First-principles data

According to HSE06 on r²SCAN+rVV10 geometries, the monoclinic P21/c phase of HfO₂ with 12.5% of its cations replaced by Ce plane by plane in adjacent cation planes normal to a of the polar phase (Hf₂₈Ce₄O₆₄ cell at its equilibrium lattice parameters) (remark: not checked against measurements) has a calculated electronic band gap (counting any defect levels) of 3.87 eV.

According to HSE06 on r²SCAN+rVV10 geometries, Al-substituted polar orthorhombic Hf₀.₅Zr₀.₅O₂ with Al on 6.25% of cation sites and 1.56% of the O sites vacant to compensate it ((001) film, in-plane biaxial strain -2%, a single quasi-random Hf₁₅Zr₁₅Al₂O₆₃ configuration) (remark: not checked against measurements) has a calculated electronic band gap (counting any defect levels) of 5.27 eV.

According to HSE06 on r²SCAN+rVV10 geometries, wz-GaN alloyed with As at an anion fraction of 8.33% (Ga₄₈N₄₄As₄ cell at its equilibrium lattice parameters) (remark: this method missed its lab check) has a calculated electronic band gap (counting any defect levels) of 2.48 eV.

According to HSE06 on r²SCAN+rVV10 geometries, polar orthorhombic (Pca21) Hf0.5Zr0.5O2 with N on 6.25% of the anion sites and compensating vacancies on 3.12% of the O sites (stress-free, one quasi-random Hf16Zr16O58N4 cell) (remark: not checked against measurements) has a calculated electronic band gap (counting any defect levels) of 4.71 eV.

At the HSE06 on r²SCAN+rVV10 geometries level, Lu-substituted polar orthorhombic HfO₂ with Lu on 12.5% of cation sites and 3.12% of the O sites vacant to compensate it (zero pressure, single Hf₂₈Lu₄O₆₂ SQS realization, uniform (no nucleation or domain walls) switching via Pbcm with through-plane O displacement past the cations) shows a calculated electronic band gap (at the transition state) of 4.80 eV.

According to HSE06 on r²SCAN+rVV10 geometries, a van der Waals stack of two identically oriented BN monolayers in the Ab Bc arrangement (compressed along the stacking direction at 8 GPa, stacking written bottom first, anions in caps) (remark: not checked against measurements) has a calculated electronic band gap of 5.67 eV.

According to HSE06 on r²SCAN+rVV10 geometries, Sm-substituted polar orthorhombic HfO₂ with Sm on 6.25% of cation sites and 1.56% of the O sites vacant to compensate it (stress-free, one SQS (Hf₃₀Sm₂O₆₃), homogeneous switching, polar layers become spacers and spacers become polar) (remark: another path to the same state is lower; 4f levels left out) has a calculated electronic band gap (at the transition state) of 5.08 eV.

At the hybrid DFT (HSE06) level, Sc+Nb co-substituted ZrO₂ with the tetragonal P42/nmc structure (cation-site fractions: 3.12% Sc, 3.12% Nb) (cell and ions relaxed to zero stress, single Zr₃₀ScNbO₆₄ SQS cell) (remark: not checked against measurements) shows a calculated electronic band gap (counting any defect levels) of 5.08 eV.

According to HSE06 on r²SCAN+rVV10 geometries, Ga,Ta co-doped antipolar orthorhombic Pbca ZrO₂ with 6.25% Ga and 6.25% Ta on the cation sites (cell and ions relaxed to zero stress, single Zr₂₈Ga₂Ta₂O₆₄ SQS cell) (remark: not checked against measurements) has a calculated electronic band gap (counting any defect levels) of 5.20 eV.

At the HSE06 on r²SCAN+rVV10 geometries level, Ba-substituted polar orthorhombic ZrO₂ with Ba on 3.12% of cation sites and 1.56% of the O sites vacant to compensate it ((001) film, +3% biaxial strain, Zr₃₁BaO₆₃ SQS cell, homogeneous polarization switching via Pbcm with O crossing the cation planes) shows a calculated electronic band gap (at the transition state) of 4.33 eV.

At the HSE06 on r²SCAN+rVV10 geometries level, polar orthorhombic (Pca21) ZrO2 with Ga on 6.25% of the cation sites, Sc on 6.25% of the cation sites and compensating vacancies on 3.12% of the O sites (stress-free, one quasi-random Zr28Ga2Sc2O62 cell) (remark: not checked against measurements; the polar phase is strongly distorted) shows a calculated electronic band gap (counting any defect levels) of 5.32 eV.

According to HSE06 on r²SCAN+rVV10 geometries, the 4-formula-unit perovskite SrTiO₃ cell containing 1 Ga and 1 Nb in place of Ti atoms (space group P4, fully optimized lattice, most stable atomic arrangement found) (remark: not checked against measurements) has a calculated electronic band gap of 3.09 eV.

According to DFT-LDA, tetragonal (P42/nmc) HfO2 with Ce on 6.25% of the cation sites (clamped to the polar phase's (001) plane at -2% biaxial strain, in its own lowest orientation, one quasi-random Hf30Ce2O64 cell) (remark: not checked against measurements) has a calculated electronic band gap (counting any defect levels) of 2.41 eV.

At the HSE06 on r²SCAN+rVV10 geometries level, polar orthorhombic (Pca21) HfO2 with La on 12.5% of the cation sites and W on 6.25% of the cation sites (stress-free, one quasi-random Hf26La4W2O64 cell) (remark: not checked against measurements) shows a calculated electronic band gap (counting any defect levels) of 3.82 eV.

According to HSE06 on r²SCAN+rVV10 geometries, La,Nb-codoped polar orthorhombic ZrO₂ (Pca2₁) with 3.12% La and 3.12% Nb on the cation sites (zero stress, single Zr₃₀LaNbO₆₄ SQS, homogeneous polarization switching via the tetragonal phase) has a calculated electronic band gap (at the transition state) of 4.85 eV.

At the hybrid DFT (HSE06) level, monoclinic (P21/c) HfO2 with Sb on 18.8% of the cation sites and compensating vacancies on 4.69% of the O sites (stress-free, one quasi-random Hf26Sb6O61 cell) (remark: not checked against measurements) shows a calculated electronic band gap (counting any defect levels) of 3.01 eV.